With r2SCAN+rVV10//rev-vdW-DF2, we obtain for the reaction Ru(EtCp)(dmpd)* → Ru(CH3C(CH)CHC(CH2)CH3)(EtCp)* + H* on Ru(0001) precovered with 5.0 O per nm² (1.59 nm² cell, dmpd: 2,4-dimethylpentadienyl) (remark: the same calculation in rev-vdW-DF2 missed its lab check on clean surfaces' barriers; any barrier to entering the layer is left out) a TS energy vs. gas-phase reactant of -1.40 eV.
Calculations on decomposition of adsorbed SiCl2(CH3)2 to adsorbed SiCl2CH3 and adsorbed CH3 on the Ir(111) surface with RPBE//rev-vdW-DF2 (remark: a lower path, on which other bonds change too, may exist; further bonds break past the saddle) yield a TS energy vs. gas-phase reactant of 2.00 eV.
Calculations on SiH3F(ads) → SiH3(ads) + F(ads) on the Rh(111) surface with RPBE//rev-vdW-DF2 (remark: it probably has a faster way to split; only an estimate, as no saddle converged; a reactant or product has no intact minimum) yield a TS energy vs. gas-phase reactant of 0.11 eV.
With RPBE//rev-vdW-DF2, we obtain for the reaction MoO2Cl2* → MoOCl2* + O* on Mo(110) precovered with 3.6 CH3 per nm² (1.12 nm² cell) a TS energy vs. gas-phase reactant of -2.61 eV and a change in apparent activation energy relative to the clean surface, both measured from the gas phase of 0.19 eV.
Calculations on Si2H6(ads) → SiH3SiH2(ads) + H(ads) on TiSi2(111) (C54 phase, Si termination, Cl precoverage 10.3 nm⁻²) (1.36 nm² cell) with RPBE//rev-vdW-DF2 (remark: the layer has a lower arrangement that the search missed; the barrier may be too high, as the path starts above the reactants' lowest state; the surface itself rearranges; counts from the reactant's rearranged layer; the top may be too high, as its layer is in a higher form than the reactant's; may include a further rebuilding of the surface) yield a TS energy vs. gas-phase reactant of 2.57 eV.
Calculations on the reaction Cu(acac)2* → Cu(CH3C(O)CHC(CH2)O)(acac)* + H* on Al-terminated θ-CuAl2(001) precovered with 2.7 CH3CH(CH2)CH3 per nm² (1.83 nm² cell, acac: acetylacetonate) with r2SCAN+rVV10//rev-vdW-DF2 (remark: the same calculation in rev-vdW-DF2 missed its lab check on clean surfaces' barriers; the surface itself rearranges; the search may have missed a lower arrangement of the layer) yield a TS energy vs. gas-phase reactant of -3.22 eV.
With RPBE//rev-vdW-DF2, we obtain for the fragmentation of adsorbed Si3H8 into adsorbed SiH3SiHSiH3 and one hydrogen adatom on the Si-terminated (112) face of tetragonal MoSi2 with silicon predeposited at an areal density of 16.9 atoms/nm² (1.24 nm² cell) (remark: the layer has a lower arrangement that the search missed; the surface itself rearranges; counts from the reactant's rearranged layer) a TS energy vs. gas-phase reactant of 0.96 eV.